| Compound | Case | Method | Remark | net charge on H by Bader partitioning [e] |
|---|---|---|---|---|
| O vacancy capturing one H in amorphous In-W-O (In:W = 5:1) | charge 0, with H bonded to W at 1.72 Å, and 2.34 Å from the nearest O | r2SCAN | a learned potential made the glass | -0.35 |